## amorphous In-Ga mixed oxide with a molar In-to-Ga ratio of 1:1, H atom (neighbours Ga at 1.80 Å (which has 4 O), In at 1.84 Å (4 O); nearest O at 2.30 and 2.43 Å) at an O vacancy holding one H (charge +1; as H on metal; the missing O was bonded to 1 In and 2 Ga; nearest metals Ga at 1.6 Å, In at 2.1 Å, Ga at 2.1 Å, In at 3.5 Å and Ga at 3.7 Å)
LAK on r2SCAN geometries results
remark: such values missed their lab check, which had only other elements; a learned potential made the glass
²H NMR quadrupolar coupling parameter C_Q: 0.046 MHz
asymmetry parameter η of the electric field gradient tensor: 0.62

## amorphous In-Zn mixed oxide with a molar In-to-Zn ratio of 2:1, H atom (of a hydroxyl; nearest O at 0.991 and 1.71 Å; its O has In at 2.18 Å (which has 5 O), In at 2.22 Å (4 O), In at 2.59 Å (6 O)) at an O vacancy holding two H (charge +2; as one H on metal and a hydroxyl; the missing O was bonded to 4 In; nearest metals In at 1.9 Å, In at 2.4 Å, In at 2.5 Å, In at 2.9 Å and Zn at 3.5 Å)
HSE06 on r2SCAN geometries results
remark: such values missed their lab check, which had only other elements; a learned potential made the glass
²H NMR quadrupolar coupling parameter C_Q: 0.216 MHz
asymmetry parameter η of the electric field gradient tensor: 0.09